First-principles data

C dangling bond with three Si back bonds near the interface of SiO2 on 4H-SiC{0001} polar faces, 0.8 Å into the 4H-SiC from interface 2, the C face, (000-1), of 4H-SiC against SiO2, total charge 0, reaction: C• + H2O → C-OH + H; r²SCAN (remark: one path at one site in one model; the released atom ends up bonded, not free; an end point may not be fully relaxed; not checked against measurements); energy of the transition state relative to the neutral dangling bond alone and H2O in the gas 2.65 eV; energy of the final state relative to the neutral dangling bond alone and H2O in the gas 1.84 eV
near-interfacial In DB backed by one O and two P in the Al2O3/InP(001) heterostructure (In-terminated substrate), 0.4 Å into the InP from interface 2, the lower cation-terminated (001) face of InP against Al2O3, total charge 0, reaction: In• + H2O → In-OH + H; RPBE (remark: one path at one site in one model; the released atom ends up bonded, not free; not checked against measurements); energy of the transition state relative to the neutral dangling bond alone and H2O in the gas 1.61 eV
•Si≡SiO2 dangling-bond center close to the interface between SiO2 and (110)-oriented Si0.75Ge0.25 biaxially strained to Si, 1.4 Å into the amorphous SiO2 from interface 1, total charge 0, reaction: Si• + H2O → Si-OH + H; RPBE (remark: one path at one site in one model; the released atom ends up bonded, not free; an end point may not be fully relaxed; more than one step, with one saddle converged; not checked against measurements); energy of the transition state relative to the neutral dangling bond alone and H2O in the gas 0.81 eV
near-interface Si dangling bond backed by three Si, HfO2 on Si(001), 0.6 Å into the Si from interface 1, the upper (001) face of Si against HfO2, total charge 0, reaction: Si• + H2O → Si-OH + H; HISS (remark: one path at one site in one model; the released atom ends up bonded, not free; an end point may not be fully relaxed; more than one step, with one saddle converged; not checked against measurements); energy of the transition state relative to the neutral dangling bond alone and H2O in the gas 1.51 eV
a Ga dangling bond (backed by two As and one O) near the interface of Al2O3 on cation-terminated In0.5Ga0.5As(001), 0.5 Å into the In0.5Ga0.5As from interface 1, the upper cation-terminated (001) face of In0.5Ga0.5As against Al2O3, total charge 0, reaction: Ga• + H2O → Ga-OH + H; r²SCAN (remark: one path at one site in one model; the released atom ends up bonded, not free; not checked against measurements); energy of the transition state relative to the neutral dangling bond alone and H2O in the gas 0.42 eV
three-coordinated Si defect (2 × Si, 1 × O neighbors) near the interface of Si(001) with HfSiO4, 0.6 Å into the Si from interface 2, the lower (001) face of Si against HfSiO4, total charge 0, reaction: Si• + H2O → Si-OH + H; RPBE (remark: one path at one site in one model; the bonds that change differ from those named; the released atom ends up bonded, not free; not checked against measurements); energy of the transition state relative to the neutral dangling bond alone and H2O in the gas 0.79 eV
interfacial Si dangling bond (O₂Si back-bonds) at the Si(110)/SiO2 interface, 1.4 Å into the amorphous SiO2 from interface 1, total charge 0, reaction: Si• + H2O → Si-OH + H; r²SCAN+rVV10 (remark: one path at one site in one model; the released atom ends up bonded, not free; an end point may not be fully relaxed; more than one step, with one saddle converged; not checked against measurements); energy of the transition state relative to the neutral dangling bond alone and H2O in the gas -0.05 eV
Si dangling bond back-bonded to three N atoms near the interface of Si3N4 on the polar faces of GaN, 1.0 Å into the amorphous Si3N4 from interface 2, the N face, (000-1), of GaN against Si3N4, total charge 0, reaction: Si• + H2O → Si-OH + H; RPBE (remark: one path at one site in one model; the released atom ends up bonded, not free; no saddle lies above both ends; not checked against measurements); energy of the transition state relative to the neutral dangling bond alone and H2O in the gas 1.36 eV